First-principles data

binary-encounter-Bethe (BEB) theory on G0W0 levels//ωB97X-D3(BJ) gives gaseous CoOBr2 (name: dibromooxocobalt) (remark: not checked against measurements) a total electron ionization (EI) cross-section maximum of 12.4 Å² and a position of the maximum in the electron ionisation cross-section of 78 eV.

binary-encounter-Bethe (BEB) theory on G0W0 levels//ωB97X-D3(BJ) predicts that gaseous MoH(CO)3 (name: tricarbonylhydridomolybdenum) (remark: not checked against measurements) has a total electron ionization (EI) cross-section maximum of 15.5 Å² and a position of the maximum in the electron ionisation cross-section of 82 eV.

binary-encounter-Bethe (BEB) theory on G0W0 levels//ωB97X-D3(BJ) gives gaseous Cu(CNMe) (name: (methyl isocyanide)copper) (remark: not checked against measurements) a total electron ionization (EI) cross-section maximum of 11.7 Å² and a position of the maximum in the electron ionisation cross-section of 80 eV.

binary-encounter-Bethe (BEB) theory on G0W0 levels//ωB97X-D3(BJ) gives gaseous NbI4 (name: niobium tetraiodide) (remark: not checked against measurements) a total electron ionization (EI) cross-section maximum of 27.5 Å² and a position of the maximum in the electron ionisation cross-section of 54 eV.